DFT results

Compound & Space group & Case & Functional & Result \\
\hline
Ca4CuNi3Si8 & C2/m & - & DFT-PBEsol & average DOS within approximately ±0.4 eV of the Fermi level 0.312 states/eV per atom; polycrystalline shear modulus in the Voigt-Reuss-Hill approximation 50.88 GPa; polycrystalline Young's modulus (Hill) 127.6 GPa; highest phonon frequency at q = 0 for the cell used in the calculation 384.8 cm^-1; enthalpy of mixing ΔH_mix from the P63/mmc end members CaNiSi2 and CaCuSi2 -4.706 meV atom⁻¹; Hill-averaged Poisson ratio 0.254 \\
Ba2Bi (100) surface & I4/mmm & 7.8 Å thick layer & DFT-r2SCAN & work function φ 2.59 eV \\
BeHgZn2Te4 & I-4 & Cd_Zn (site 2 of 2), 1 of 10 replaced & DFT-HSE06 & substitution energy 0.05 eV \\
NiAu4Cu5 (110) surface & P4/mmm & 7.9 Å thick layer & DFT-r2SCAN & work function φ 4.91 eV \\